Calculated properties

1. WSi2 (space group I4/mmm), S trapped at a vacancy of Si, S next to 5 W and 9 Si, including the vacancy's formation, S taken from S2 gas, removed Si referred to the pure element: PBEsol on rescaled r2SCAN geometries (remark: not checked against measurements; vacancy energies converge slowly with the cell's size in this crystal) dissolution energy neglecting zero-point vibrations 1.04 eV, energy of solution corrected for zero-point vibrations using r2SCAN frequencies 1.07 eV
2. monoclinic ZrO2 (space group P21/c), complex formed by calcium at the zirconium position and silicon at the zirconium position, charge -1, spin 1/2, about C1 symmetry, nucleus: Zr with 7 O at 2.03 to 2.24 Å, 2.22 Å from the atom with the most spin: HSE06 (remark: this charge is never the stable one) e²qQ/h (⁹¹Zr) 28.1 MHz, quadrupolar asymmetry parameter ηQ 0.73, spin-up minus spin-down electron count in the atom's Voronoi cell -0.007 electrons, l = 0 projected spin population in the atom's PAW sphere -0.001 electrons, p-projected spin magnetization within the atom's PAW sphere -0.001 electrons, d contribution to the site's PAW-sphere spin magnetisation -0.005 electrons
3. amorphous TiO2, one triplet O2 molecule, at one cell's bottleneck, in a ring of 5 Ti and 5 O atoms, centred 1.63 Å from the nearest atom of the undisturbed glass, closest contact O to O 2.26 Å: transition-state theory on r2SCAN+rVV10 (remark: not checked against measurements; a learned potential made the glass; bonds of the glass change; the search can miss sites where the gas takes an electron or reacts; uncertain by an order of magnitude or more; a real film may be far more permeable) log₁₀[P/(mol m⁻¹ s⁻¹ Pa⁻¹)] (that cell, dilute gas, 25 °C) -59.1, log₁₀[P/(mol m⁻¹ s⁻¹ Pa⁻¹)] (that cell, dilute gas, 200 °C) -43.1, log₁₀[P/(mol m⁻¹ s⁻¹ Pa⁻¹)] (that cell, dilute gas, 400 °C) -34.9
4. aqueous reaction Si(OH)3-OH + H3O⁺ (acid hydrolysis of the Si-O bond), 4 additional explicit H₂O, etchant at 1 mol L⁻¹, associative reaction path: ωB97M-V/C-PCM//B3LYP-D4 (remark: this method missed its lab check; probably too high, as the hydronium must stay beside the bond) Gibbs free energy barrier at 25 °C (largest rise from the reactants or any preceding minimum) 71.9 kJ mol⁻¹, decadic logarithm of the Eyring–Polanyi rate per bond in s⁻¹ at 25 °C with etchant at 1 mol dm⁻³ 0.2
5. elementary step AlH(CH3)2* → AlH(CH3)* + CH3* over the Al termination of Al3Ti(110) in the presence of preadsorbed chlorine (10.0 atoms/nm²), supercell area of 1.4 nm²: harmonic transition-state theory on optB88-vdW//rev-vdW-DF2 (remark: the same calculation in rev-vdW-DF2 missed its lab check on clean surfaces' barriers; the surface itself rearranges; an adsorbed state may be short-lived; the layer has a lower arrangement that the search missed; may include a further rebuilding of the surface; only an estimate, as no saddle converged) log₁₀ of the forward rate constant kf (s⁻¹) at 200 °C -0.9, log₁₀ of the forward rate constant kf (s⁻¹) at 300 °C 1.2, log₁₀ of the forward rate constant kf (s⁻¹) at 400 °C 2.6
6. the reaction Ru(CH2CHCHCH2)(PhEt)* → Ru(CH2CHCHCH)(PhEt)* + H* on Ru(0001) precovered with 7.5 H per nm², 1.59 nm² cell, PhEt: ethylbenzene: optB88-vdW//rev-vdW-DF2 (remark: the same calculation in rev-vdW-DF2 missed its lab check on clean surfaces' barriers; the barrier may be far too high, as the path may not begin at the reactant's lowest pose) change in transition-state energy from the clean surface, with both energies relative to the gas 0.57 eV
7. amorphous indium gallium oxide with an atomic In:Ga ratio of 1:1, O atom (bonded to 1 In and 2 Ga; 2.82 Å from the defect) at interstitial H (charge +1; as a hydroxyl; nearest metals Ga at 2.3 Å, Ga at 2.4 Å, Ga at 2.7 Å, Ga at 2.8 Å and In at 2.9 Å): HSE06 on r2SCAN geometries (remark: such values missed their lab check; a learned potential made the glass) ¹⁷O NMR quadrupolar coupling parameter C_Q 4.15 MHz
8. H abstraction from BH3* forming BH2* and H* on Ir(111) functionalized with 3.1 acac per nm², 1.61 nm² cell, acac: acetylacetonate: r2SCAN+rVV10//rev-vdW-DF2 (remark: the same calculation in rev-vdW-DF2 missed its lab check on clean surfaces' barriers; the layer has a lower arrangement that the search missed; the search may have missed a lower arrangement of the layer; any barrier to entering the layer is left out; no saddle was found on the path; further bonds break past the saddle; the top lies below the separated reactants or products) Ea,app along the proposed path (gas-phase reactant as reference) -2.71 eV
9. Ti(0001) surface, no adsorbates or surface termination groups, reaction ZnEt2 → ZnEt* + Et* (dissociative adsorption), 1.19 nm² supercell: r2SCAN+rVV10 (remark: not checked against measurements; r2SCAN+rVV10's magnetism here may be an artefact) reaction energy relative to the separated reactants -2.69 eV, E_rxn at the most stable site found (product vs. separated reactants) -2.99 eV
10. amorphous indium zinc oxide with an atomic In:Zn ratio of 2:1, O atom (of a hydroxyl; neighbours In at 2.22 Å (which has 6 O), In at 2.25 Å (6 O), In at 2.37 Å (6 O); H at 0.983 Å; 0.98 Å from the defect) at interstitial H (charge +1; as a hydroxyl; nearest metals In at 2.7 Å, In at 2.8 Å, Zn at 2.8 Å, In at 2.9 Å and In at 3.1 Å), broadened by 1 eV, energy scale aligned to the experimental peak of ZnO: r2SCAN with a full core hole (remark: not checked against measurements; a learned potential made the glass) O K-edge absorption cross section at the 1st of 2 peaks 1.06 Mb, O K-edge XANES peak height (absolute cross section, 2nd of 2 peaks) 1.28 Mb
11. hydroxylated (101) face of α-cristobalite SiO2 with 4.9 OH nm⁻² present as single silanols, band of the Si-O stretch of OH bonded to Si (mixed with the motion of the slab's own bonds; the lower in wavenumber of 2 such; one mode per cell) at the reacting site after the step O-Ru(C5H5)* + H2O → O-Ru(OH)* + CpH (earlier: RuCp2 binds at O-H and loses Cp as CpH), 1.6 nm² surface cell: PBEsol (remark: such values missed their lab check in r2SCAN+rVV10; the product may have lower forms) ν̃_harm 919 cm-1
12. gas-phase dissociative ionization e⁻ + PtCpMe3 → PtMe3⁺ + Cp + 2 e⁻: PBE0-D3(BJ)//ωB97X-D3(BJ) (remark: not checked against measurements) thermochemical threshold Eth(0 K) 9.65 eV
13. gaseous ZnEt2(OMe2), name: (dimethyl ether)diethylzinc: G0W0@ωB97X-D3(BJ)//ωB97X-D3(BJ) (remark: not checked against measurements) electron binding energy of occupied level 2, numbered downward from the highest with degenerate levels taken together 9.7 eV, electron binding energy of occupied level 3, numbered downward from the highest with degenerate levels taken together 11.0 eV, electron binding energy of occupied level 4, numbered downward from the highest with degenerate levels taken together 11.8 eV, electron binding energy of occupied level 5, numbered downward from the highest with degenerate levels taken together 12.1 eV, electron binding energy of occupied level 6, numbered downward from the highest with degenerate levels taken together 12.2 eV, electron binding energy of occupied level 7, numbered downward from the highest with degenerate levels taken together 12.9 eV
14. bare (110)-oriented W, band of the C-C stretch of CH bonded to two C and W (mixed with the bend of CH bonded to two C and W; the higher in wavenumber of 2 such; 2 modes per cell) at the reacting site after the step RuCp2 → Ru(C5H5)* + C5H5*, 1.1 nm² surface cell: PBEsol (remark: such values missed their lab check in r2SCAN+rVV10; the product may have lower forms) intensity-weighted centroid of the harmonic frequencies 1191 cm-1
15. adsorbate-free Mo (110) facet, surface Mo atom (bonded to 10 Mo, and to 2 C of the adsorbate; level with the adsorbate-free surface's top heavy atom; one of 2 alike) beside intact adsorbed Mo(C6H6)2, adsorbed at a surface density of 0.89 × 10¹⁴ per cm²: r2SCAN ΔSCF on r2SCAN+rVV10 geometries (remark: its lab check passed, but had no case like this; partly dissociated, with a bond stretched by over 18%) binding energy of the Mo 3d5/2 photoemission line (zero at the Fermi level, calibrated using one measured line) 227.66 eV, Mo 3d5/2 chemical shift referenced to the substrate's own Mo 3d5/2 line -0.24 eV, Mo 3d5/2 core-level shift excluding final-state screening, relative to the same line of the substrate -0.22 eV, final-state contribution to the Mo 3d5/2 core-level shift relative to the substrate peak -0.02 eV
16. CH3C(CH3)NCCHN adsorbed on CoSi2(110) exposing both Co and Si atoms: rev-vdW-DF2 net charge of the adsorbed species by Bader analysis -1.64 e, adsorption-induced work function shift Δφ for a surface area of 1.21 nm² per adsorbate -1.16 eV, highest-frequency harmonic mode of the adsorbate 3042 cm-1